| formula | symmetry | case | theory | result |
|---|---|---|---|---|
| δ1-MoN | - | - | PW91 | electronic DOS in a window of about ±0.2 eV centered on the Fermi energy 0.563 states/eV per atom; average electron speed at the Fermi level 6.073 10⁵ m/s |
| rock-salt GaP | Fm-3m | - | DFT-PBEsol | electronic DOS in a window of about ±0.2 eV centered on the Fermi energy 0.530 states/eV per atom; average electron speed at the Fermi level 8.337 10⁵ m/s |
| trigonal ZrSeTe | P3m1 | - | rev-vdW-DF2 | electronic DOS in a window of about ±0.2 eV centered on the Fermi energy 0.211 states/eV per atom; average electron speed at the Fermi level 3.853 10⁵ m/s |
| tetragonal VWO5 | I4mm | external pressure of 9 GPa | DFT-PBE | electronic DOS in a window of about ±0.2 eV centered on the Fermi energy 0.300 states/eV per atom |
| B2 PdIn | - | -3% strain applied along the [110] axis | DFT-PBEsol | electronic DOS in a window of about ±0.2 eV centered on the Fermi energy 0.342 states/eV per atom; average electron speed at the Fermi level 10.47 10⁵ m/s; strain energy Es 4.986 meV atom⁻¹; uniaxial stress (+ tensile, − compressive) -2.314 GPa |
| Ca2Hg3Si | R-3m | - | revPBE | electronic DOS in a window of about ±0.2 eV centered on the Fermi energy 0.504 states/eV per atom |
| monoclinic Bi2Sb2As3Br3 | Cm | -1.2% strain applied along the [010] axis | PBE+D3(BJ) | electronic DOS in a window of about ±0.2 eV centered on the Fermi energy 0.257 states/eV per atom; strain energy Es 0.467 meV atom⁻¹; uniaxial stress (+ tensile, − compressive) -0.478 GPa |
| tetragonal Mg3Cu2P2S | P4/mmm | - | DFT-r2SCAN | electronic DOS in a window of about ±0.2 eV centered on the Fermi energy 0.430 states/eV per atom |